When Ar$_{i}$ in orthorhombic BaNiGe (space group Pnma, orthorhombic) is calculated with r2SCAN meta-GGA, the Ar binding energy (one added atom) is -2.64 eV, the lattice volume expansion due to a single argon interstitial is 31.4 Å^3 and the ΔM$_{tot}$ of the cell on adding one Ar atom is 0.89 μ_B. We ran r2SCAN meta-GGA on Ar$_{i}$ in ZrCuSiAs-type LaMnAsO (space group P4/nmm, tetragonal) and found that its Ar binding energy (one added atom) is -5.32 eV, its lattice volume expansion due to a single argon interstitial is 41.5 Å^3 and its ΔM$_{tot}$ of the cell on adding one Ar atom is 0.00 μ_B. We ran r2SCAN+rVV10 on Ar$_{i}$ in monoclinic Hg$_{2}$CdTe$_{3}$ (space group Cc, monoclinic) and found that its Ar binding energy (one added atom) is -1.58 eV, its lattice volume expansion due to a single argon interstitial is 24.9 Å^3 and its ΔM$_{tot}$ of the cell on adding one Ar atom is 0.00 μ_B. When Ar$_{i}$ in cubic CoGaSn (space group F$\bar{4}$3m, cubic) is calculated with r2SCAN meta-GGA, the Ar binding energy (one added atom) is -7.12 eV, the lattice volume expansion due to a single argon interstitial is 28.1 Å^3 and the ΔM$_{tot}$ of the cell on adding one Ar atom is 0.60 μ_B.